Simulation summary

MgAl2O4 spinel (space group Fd-3m), B on Al's site by r2SCAN with HSE06 band edges + a polaron self-interaction correction (remark: the host's gap may be too narrow; the carriers probably lie mostly on the host's atoms) → charge-state transition level (+/0) referenced to the VBM 2.06 eV, charge-state transition level (+/0) under the CBM 5.12 eV
BH2OC(CH3)(CHC(CH3)(O)) adsorbed on Ir(211) by detailed balance with unit sticking on rev-vdW-DF2 (remark: this method missed its lab check on binding energies; a bond is so stretched that an adsorbate may be little more than its pieces; some starts fell apart, so it may be short-lived) → log10(k_d/s⁻¹) for desorption at 200 °C -10.6, log10(k_d/s⁻¹) for desorption at 300 °C -5.6, log10(k_d/s⁻¹) for desorption at 400 °C -2.1
ferroelectric Pca2_1 HfO₂(001) film sandwiched between B-terminated ZrB₂(0001) electrodes under short-circuit conditions, 8 cation layers thick, AlB₂-type ZrB₂ strained to match the film, abrupt interfaces, single domain, polarization referenced to cubic fluorite by TASK on r2SCAN+rVV10 geometries (remark: not checked against measurements) → out-of-plane electric field E_z inside the film (negative if antiparallel to P) 4.7 MV/cm
formation of Ru(SiH₃)₂Cl₂(CO)₂ from RuCl₂(CO)₂ and Si₂H₆ by gas-phase oxidative addition by ωB97M-V//ωB97X-D3(BJ) (remark: this method missed its lab check on activation energies) → ΔH‡ (298 K, triplet path, vs. separated reactants) 46.4 kJ mol⁻¹
gas-phase dissociative ionization e⁻ + GaH3(SMe2) → GaH2(SMe2)⁺ + H + 2 e⁻ by r2SCAN-D4//ωB97X-D3(BJ) (remark: not checked against measurements) → thermochemical threshold E_th(0 K) 9.02 eV
(CH₃)₂NNH₂(ads) → N(CH₃)₂(ads) + NH₂(ads) on Mo(110) by RPBE//rev-vdW-DF2 → activation energy (E_a) relative to the adsorbed reactant state 0.32 eV, transition-state energy relative to the gas-phase reactant -0.29 eV
w-aluminum nitride, point defect Pd_Al by DD-RSH-CAM → 0–0 transition energy for electron capture starting from charge state 0 3.43 eV, d_FC (electron capture, initial charge state 0) 0.62 eV, average phonon energy ⟨ħω⟩ for electron trapping at a defect of charge 0 86 meV, lower bound on the electron–phonon coupling strength (Huang–Rhys S) for electron capture at defect charge 0 7.2, classical barrier for nonradiative electron capture in the 0 charge state 3.17 eV, luminescence band maximum for radiative capture of an electron by the defect with charge 0 2.81 eV
(NH₂ + H)/GaN(10-10) at full coverage (one NH₂ atop each surface Ga, one H atop each surface N), band of the Ga-N stretch of NH2 bonded to Ga (mixed with the antisymmetric Ga-N stretch of NH bonded to three Ga; skeletal bend at NH bonded to three Ga; 6 modes per cell), 1.0 nm² supercell by r2SCAN+rVV10 → intensity-weighted band center in the harmonic approximation 616 cm-1, harmonic wavenumber with deuterium substituted for hydrogen 590 cm-1
one Fe atom on free-standing monolayer h-BN with a six-atom hole (one ring) whose 6 rim atoms each carry one H by r2SCAN+rVV10 (remark: this method missed its lab check) → binding energy at the global-minimum site with respect to the free atom, positive if bound 0.71 eV, energy relative to bulk Fe at its deepest site 4.17 eV, energy change from an adatom on the pristine sheet to the most stable site -0.32 eV
bromellite (beryllium oxide), point defect H_O, N_defect = 1e20 cm^-3, charge state +1, free-carrier scattering omitted by HSE06 (partly with r2SCAN force constants) + T-matrix and Boltzmann transport (remark: the same calculation in r2SCAN missed its lab check on dopants that give free carriers; the defect's scattering is probably a little low) → mean phonon-defect scattering rate at 3 THz (force-constant perturbation only) 0.66 ns⁻¹, mean phonon-defect scattering rate at 4 THz (force-constant perturbation only) 3.7 ns⁻¹, mean phonon-defect scattering rate at 6 THz (force-constant perturbation only) 26 ns⁻¹, mean phonon-defect scattering rate at 8 THz (force-constant perturbation only) 65 ns⁻¹, mean phonon-defect scattering rate at 12 THz (force-constant perturbation only) 82 ns⁻¹, mean phonon-defect scattering rate at 16 THz (force-constant perturbation only) 78 ns⁻¹
gaseous InHF⁺, singlet, cation of: fluorohydridoindium by ωB97X-D3(BJ) → harm. freq. (mode 1/4, ascending) 463 cm-1, harm. freq. (mode 2/4, ascending) 468 cm-1, harm. freq. (mode 3/4, ascending) 719 cm-1, harm. freq. (mode 4/4, ascending) 2091 cm-1
a free-standing (110) film of 8 cation layers cut from monoclinic (P21/c) HfO2, with 3 HCl taken up on each face per 38 Å² cell by one-shot HSE06 on r2SCAN+rVV10 orbitals and geometries (remark: not checked against measurements; some molecules are loosely bound and turn easily; sensitive to the arrangement of H; the k-mesh can miss a band edge) → ionization energy of the surface with the higher vacuum level 8.58 eV, depth of the valence band maximum below the lower of the two surface vacuum levels 8.54 eV, depth of the conduction band minimum below the higher of the two surface vacuum levels 3.63 eV, E_EA on the low-vacuum-level side of the slab 3.59 eV, calculated E_gap (counting any surface states) 4.95 eV
gas-phase dissociative ionization e⁻ + SnEtCl3 → SnEtCl2 + Cl⁺ + 2 e⁻ by ωB97M-V//ωB97X-D3(BJ) (remark: not checked against measurements) → thermochemical threshold E_th(0 K) 16.74 eV
gas-phase dissociation BCl(OiPr) → B(OiPr) + Cl by B2GP-PLYP-D3(BJ)//ωB97X-D3(BJ) (remark: not checked against measurements) → BDE(0 K) 3.17 eV
Hf-doped SrTiO₃ perovskite (6 Hf replacing Ti per 8 f.u.), one SQS realization, zero-stress geometry, s.g. P21, a ≤ b ≤ c in pseudocubic notation by LDA (remark: not checked against measurements; the cell is polar, so this may be a frozen ferroelectric's response; omits the quantum motion that keeps real SrTiO3 non-polar; includes local shifts around the defects) → ionic polarisation (point-charge model, formal valences) 5.4 μC/cm²
AlHCl2 adsorbed on Al-terminated Al3Ti(110) by detailed balance with unit sticking on rev-vdW-DF2 (remark: this method missed its lab check on binding energies) → log10(k_d/s⁻¹) for desorption at 200 °C -3.0, log10(k_d/s⁻¹) for desorption at 300 °C 0.4, log10(k_d/s⁻¹) for desorption at 400 °C 2.8